r2SCAN+rVV10 gives ordered SnS₀.₂₅Se₀.₇₅ (space group Pm, No. 6) an E_f of -0.5 eV atom⁻¹.